Compound; Case; Functional; Remark; Result
bare InP(001)(2×4) mixed-dimer surface; reaction GaCH3(g) → GaCH3* (adsorption of a growth species), 2.77 nm² slab cell; RPBE//r²SCAN+rVV10; "not checked against measurements; a bond of the slab itself opens"; energy change on adsorption ΔE -1.14 eV
atomic N adsorbate on the Cu(100) slab; 1.7 × 10¹⁴ N atoms/cm², lowest-energy position; RPBE on rescaled rev-vdW-DF2 geometries; the same calculation in rev-vdW-DF2 missed its lab check on pure metals; ΔE_N = E(N*) + (3/2) E(H2, gas) − E(*) − E(NH3, gas) 1.78 eV
AlMe2Cl adsorbed on fluorinated monoclinic HfO2(001), with 7.6 bridging F per nm²; coverage 0.95 per nm², intact; RPBE-D3//r²SCAN+rVV10; "not checked against measurements; one of several forms of this termination; the surface is metastable, as it has a lower form"; adsorption energy relative to half a free dimethylaluminum chloride molecule, [AlMe2Cl]2 -1.05 eV
BH3 on a free-standing MoS2 monolayer; undissociated, 0.72 molecules/nm²; ωB97M-V//r²SCAN+rVV10; not checked against measurements; adsorption energy with respect to 1/2 B2H6(g) 0.31 eV
one N2 molecule on free-standing graphene with a ten-atom hole (two fused rings) whose 8 rim atoms each carry one H; -; HSE06-D3(BJ) on r²SCAN+rVV10 geometries; r2SCAN+rVV10 missed its lab check on the few such cases measured; physisorption energy (negative if bound) -0.127 eV
clean Si(001)-2×1, with its top layer of As; reaction GaCH3(g) → GaCH3* (adsorption of a growth species), periodic cell with a 2.36 nm² cross section; rev-vdW-DF2//r²SCAN+rVV10; "not checked against measurements; a bond of the slab itself opens"; adsorption energy (negative if bound) -1.93 eV
AlMe2Cl adsorbed on hydroxylated monoclinic ZrO2(-111), with 4.5 bridging OH per nm²; undissociated, 0.75 molecules/nm²; HSE06-D3//r²SCAN+rVV10; "not checked against measurements; partly dissociated, with a bond stretched by over 18%; a bond of the surface opens"; adsorption energy relative to half a free dimethylaluminum chloride molecule, [AlMe2Cl]2 -2.36 eV
atomic O on the Si-terminated MnP-type RhSi(011) surface; axes b < a < c, 1.3 O atoms/nm², most stable site; RPBE on rescaled rev-vdW-DF2 geometries; the same calculation in rev-vdW-DF2 missed its lab check on pure metals; O adsorption energy E_ads referenced to gas-phase H2O minus H2 (negative values are exothermic) 0.42 eV
one N2 molecule on free-standing pristine hexagonal bilayer SiO2; -; RPBE-D3(0) on r²SCAN+rVV10 geometries; r2SCAN+rVV10 missed its lab check on the few such cases measured; "physisorption energy (negative if bound) -0.115 eV; energy at the in-pore minimum relative to the free gas 0.217 eV"
atomic C on the stepped Ir(211) surface; 1.4 × 10¹⁴ C atoms/cm², lowest-energy position; BEEF-vdW on rescaled rev-vdW-DF2 geometries; the same calculation in rev-vdW-DF2 missed its lab check on pure metals; adsorption energy of carbon with respect to gaseous CH4 less 2 H2 (negative values are exothermic) 1.31 eV
AlCl3 adsorbed on GaN(10-10) with one NH2 on each top Ga and one H on each top N; undissociated, 1.01 molecules/nm²; HSE06-D3//r²SCAN+rVV10; not checked against measurements; adsorption energy with respect to 1/2 Al2Cl6(g) -2.29 eV
adsorbed BH3 on the clean (001) surface of C54-TiSi2; undissociated, 0.64 molecules/nm²; optB88-vdW; "not checked against measurements; may include a relaxation of the slab itself; the thin slab distorts; the surface is metastable, as it has a lower form; a bond of the surface opens"; adsorption energy with respect to 1/2 B2H6(g) -1.22 eV
AlCl3 adsorbed on Si(100)-(2×1), with one Cl on each dimer atom; coverage 0.85 per nm², intact; rev-vdW-DF2//r²SCAN+rVV10; not checked against measurements; adsorption energy with respect to 1/2 Al2Cl6(g) 0.22 eV
AlCl3 on pristine rutile-type SnO2(110); undissociated, 0.78 molecules/nm²; RPBE-D3//r²SCAN+rVV10; "not checked against measurements; partly dissociated, with a bond stretched by over 18%; depends on the slab's thickness"; adsorption energy with respect to 1/2 Al2Cl6(g) -2.11 eV
(CH3)2AlCl adsorbed on the Ge(110) surface with each topmost Ge bonded to a single H; undissociated, 0.74 molecules/nm²; r²SCAN+rVV10; not checked against measurements; adsorption energy relative to half a free dimethylaluminum chloride molecule, [AlMe2Cl]2 0.17 eV
AlMe3 adsorbed on fluorinated β-Ga2O3(010), with 2.9 terminal F and 8.7 bridging F per nm²; undissociated, 0.73 molecules/nm²; rev-vdW-DF2//r²SCAN+rVV10; "not checked against measurements; partly dissociated, with a bond stretched by over 18%; the surface is metastable, as it has a lower form; at best metastable, as a reacted form is lower in r2SCAN+rVV10"; binding energy relative to ½ Al2Me6(g) (negative = more stable than the free dimer) -1.43 eV
one HCl molecule on free-standing monolayer h-BN with a four-atom hole (one N and its three neighbours) whose 6 rim atoms are replaced by O; -; HSE06-D3(BJ) on r²SCAN+rVV10 geometries; r2SCAN+rVV10 missed its lab check on the few such cases measured; physisorption energy (negative if bound) -0.360 eV
bare AlN(10-10); reaction GaH(g) → GaH* (adsorption of a growth species), 1.23 nm² slab cell; ωB97M-V//r²SCAN+rVV10; not checked against measurements; energy change on adsorption ΔE -2.28 eV
AlMe3 adsorbed on amorphous Al2O3 with 7.2 F per nm²; undissociated, 0.90 molecules/nm²; r²SCAN+rVV10; "not checked against measurements; partly dissociated, with a bond stretched by over 18%; one small patch, and a learned potential made the glass; the surface is metastable, as it has a lower form; at best metastable, as a reacted form is lower in r2SCAN+rVV10; a bond of the surface opens"; binding energy relative to ½ Al2Me6(g) (negative = more stable than the free dimer) -0.91 eV
one He atom on free-standing pristine monolayer 1T-HfS2; -; rev-vdW-DF2 on r²SCAN+rVV10 geometries; r2SCAN+rVV10 missed its lab check on the few such cases measured; physisorption energy (negative if bound) -0.019 eV
one Xe atom on free-standing pristine graphene; -; RPBE-D3(0) on r²SCAN+rVV10 geometries; r2SCAN+rVV10 missed its lab check on the few such cases measured; physisorption energy (negative if bound) -0.145 eV
AlMe2Cl adsorbed on bare 4H-SiC(11-20); coverage 0.93 per nm², intact; RPBE-D3//r²SCAN+rVV10; the same calculation in r2SCAN+rVV10 missed its lab check; adsorption energy relative to half a free dimethylaluminum chloride molecule, [AlMe2Cl]2 -2.45 eV
one Ne atom on free-standing monolayer 1H-MoS2 with one Mo vacancy; -; HSE06-D3(BJ) on r²SCAN+rVV10 geometries; r2SCAN+rVV10 missed its lab check on the few such cases measured; "physisorption energy (negative if bound) -0.048 eV; energy at the in-pore minimum relative to the free gas 1.61 eV"
AlMe3 adsorbed on GaAs(110), with one OH on each top Ga and one H on each top As; coverage 0.74 per nm², intact; RPBE-D3//r²SCAN+rVV10; "not checked against measurements; the surface is metastable, as it has a lower form; at best metastable, as a reacted form is lower in r2SCAN+rVV10"; binding energy relative to ½ Al2Me6(g) (negative = more stable than the free dimer) -0.93 eV